Simulation summary

Q: What does DFT (r2SCAN) give for the a-Ti0.7Zr0.3O2/GaN insulator-semiconductor interface (remark: a learned potential made the glass)?
A: The density of the dielectric is 3.788 g/cc and the optical dielectric constant of the insulator is 4.519.

Q: What does DFT (r2SCAN) give for the a-Sc2O3/InGaAs2 insulator-semiconductor interface (remark: a learned potential made the glass; this method failed its lab check)?
A: The density of the dielectric is 3.718 g/cc and the optical dielectric constant of the insulator is 4.258.

Task: estimate the DFT (r2SCAN) result for amorphous Al2O3 on 4H-SiC (remark: a learned potential made the glass).
Answer: density of the dielectric 3.015 g/cc and optical dielectric constant of the insulator 2.713

Task: estimate the DFT (r2SCAN) result for the a-Sc0.9Mg0.1O1.45/InP insulator-semiconductor interface (remark: a learned potential made the glass; this method failed its lab check).
Answer: density of the dielectric 3.654 g/cc and optical dielectric constant of the insulator 4.114

Q: What does DFT (r2SCAN) give for the a-Sc0.7Mg0.3O1.35/4H-SiC insulator-semiconductor interface (remark: a learned potential made the glass)?
A: The density of the dielectric is 3.499 g/cc and the optical dielectric constant of the insulator is 3.841.

Q: What does DFT (r2SCAN) give for amorphous Sc2O3 on SiGe (remark: a learned potential made the glass; this method failed its lab check)?
A: The density of the dielectric is 3.718 g/cc and the optical dielectric constant of the insulator is 4.258.

Task: estimate the DFT (r2SCAN) result for amorphous Al1O1.29N0.14 on GaSb (remark: a learned potential made the glass; this method failed its lab check).
Answer: density of the dielectric 3.122 g/cc and optical dielectric constant of the insulator 2.936

Q: What does DFT (r2SCAN) give for the a-Ti0.8Zr0.2O2/SiGe3 insulator-semiconductor interface (remark: a learned potential made the glass; this method failed its lab check)?
A: The density of the dielectric is 3.674 g/cc and the optical dielectric constant of the insulator is 4.590.

Q: What does DFT (r2SCAN) give for amorphous Al0.7Ba0.3O1.35 on 4H-SiC (remark: a learned potential made the glass)?
A: The density of the dielectric is 3.769 g/cc and the optical dielectric constant of the insulator is 2.792.

Task: estimate the DFT (r2SCAN) result for amorphous Al0.9Ca0.1O1.45 on 4H-SiC (remark: a learned potential made the glass).
Answer: density of the dielectric 2.934 g/cc and optical dielectric constant of the insulator 2.705

Q: What does DFT (r2SCAN) give for the a-Ti0.8Ta0.2O2.1/GaN insulator-semiconductor interface (remark: a learned potential made the glass)?
A: The density of the dielectric is 3.971 g/cc and the optical dielectric constant of the insulator is 4.258.

Task: estimate the DFT (r2SCAN) result for the a-BaO/InP insulator-semiconductor interface (remark: a learned potential made the glass; this method failed its lab check).
Answer: density of the dielectric 5.281 g/cc and optical dielectric constant of the insulator 3.736

Q: What does DFT (r2SCAN) give for the a-AlO0.33N0.78/1L-WSe2 insulator-semiconductor interface (remark: a learned potential made the glass; this method failed its lab check)?
A: The density of the dielectric is 3.034 g/cc and the optical dielectric constant of the insulator is 3.930.

Q: What does DFT (r2SCAN) give for amorphous Ti0.7Ta0.3O2.15 on GaN (remark: a learned potential made the glass)?
A: The density of the dielectric is 4.499 g/cc and the optical dielectric constant of the insulator is 4.361.

Task: estimate the DFT (r2SCAN) result for the a-Al0.6Sc0.4O1.29N0.14/GaN insulator-semiconductor interface (remark: a learned potential made the glass).
Answer: density of the dielectric 3.265 g/cc and optical dielectric constant of the insulator 3.489

Task: estimate the DFT (r2SCAN) result for the a-Al0.7Ta0.3O1.8/Si3Ge insulator-semiconductor interface (remark: a learned potential made the glass; this method failed its lab check).
Answer: density of the dielectric 4.653 g/cc and optical dielectric constant of the insulator 3.093

Q: What does DFT (r2SCAN) give for the a-Sc0.8Y0.2O1.5/InGaAs2 insulator-semiconductor interface (remark: a learned potential made the glass; this method failed its lab check)?
A: The density of the dielectric is 3.964 g/cc and the optical dielectric constant of the insulator is 4.059.

Q: What does DFT (r2SCAN) give for the a-Al0.8Mg0.2O1.4/1L-MoSe2 insulator-semiconductor interface (remark: a learned potential made the glass; this method failed its lab check)?
A: The density of the dielectric is 2.905 g/cc and the optical dielectric constant of the insulator is 2.667.

Task: estimate the DFT (r2SCAN) result for the a-Al0.8Er0.2O1.5/4H-SiC insulator-semiconductor interface (remark: a learned potential made the glass).
Answer: density of the dielectric 4.313 g/cc and optical dielectric constant of the insulator 2.882

Task: estimate the DFT (r2SCAN) result for the a-Ti0.9P0.1O2.05/GaN insulator-semiconductor interface (remark: a learned potential made the glass).
Answer: density of the dielectric 2.857 g/cc and optical dielectric constant of the insulator 3.856

Task: estimate the DFT (r2SCAN) result for amorphous TiO2 on InGaAs2 (remark: a learned potential made the glass; this method failed its lab check).
Answer: density of the dielectric 3.211 g/cc and optical dielectric constant of the insulator 4.547

Task: estimate the DFT (r2SCAN) result for the a-Al2O3/InGaAs2 insulator-semiconductor interface (remark: a learned potential made the glass; this method failed its lab check).
Answer: density of the dielectric 3.015 g/cc and optical dielectric constant of the insulator 2.713

Task: estimate the DFT (r2SCAN) result for the a-Al0.8Si0.2O0.97N0.42/Si insulator-semiconductor interface (remark: a learned potential made the glass; this method failed its lab check).
Answer: density of the dielectric 2.935 g/cc and optical dielectric constant of the insulator 3.067

Q: What does DFT (r2SCAN) give for the a-Ti0.7Hf0.3O2/InGaAs2 insulator-semiconductor interface (remark: a learned potential made the glass; this method failed its lab check)?
A: The density of the dielectric is 4.977 g/cc and the optical dielectric constant of the insulator is 4.516.

Q: What does DFT (r2SCAN) give for amorphous Al0.8Si0.2O1.6 on 4H-SiC (remark: a learned potential made the glass)?
A: The density of the dielectric is 2.727 g/cc and the optical dielectric constant of the insulator is 2.516.

Q: What does DFT (r2SCAN) give for the a-AlNbO4/InAs insulator-semiconductor interface (remark: a learned potential made the glass; this method failed its lab check)?
A: The density of the dielectric is 3.511 g/cc and the optical dielectric constant of the insulator is 3.348.

Task: estimate the DFT (r2SCAN) result for amorphous Al0.6Sc0.4O0.91N0.39 on monolayer WSe2 (remark: a learned potential made the glass; this method failed its lab check).
Answer: density of the dielectric 3.260 g/cc and optical dielectric constant of the insulator 3.901

Task: estimate the DFT (r2SCAN) result for the a-Sc0.8B0.2O1.5/4H-SiC insulator-semiconductor interface (remark: a learned potential made the glass).
Answer: density of the dielectric 3.402 g/cc and optical dielectric constant of the insulator 3.839

Q: What does DFT (r2SCAN) give for amorphous Al0.8In0.2O1.5 on GaN (remark: a learned potential made the glass)?
A: The density of the dielectric is 3.860 g/cc and the optical dielectric constant of the insulator is 2.998.

Q: What does DFT (r2SCAN) give for the a-Al0.8Hf0.2O1.6/GaN insulator-semiconductor interface (remark: a learned potential made the glass)?
A: The density of the dielectric is 4.668 g/cc and the optical dielectric constant of the insulator is 3.088.

Q: What does DFT (r2SCAN) give for the a-Sr0.9Hf0.1O1.1/1L-WS2 insulator-semiconductor interface (remark: a learned potential made the glass; this method failed its lab check)?
A: The density of the dielectric is 4.689 g/cc and the optical dielectric constant of the insulator is 3.300.

Q: What does DFT (r2SCAN) give for the a-Ti0.7Si0.3O2/1L-WS2 insulator-semiconductor interface (remark: a learned potential made the glass; this method failed its lab check)?
A: The density of the dielectric is 2.544 g/cc and the optical dielectric constant of the insulator is 3.260.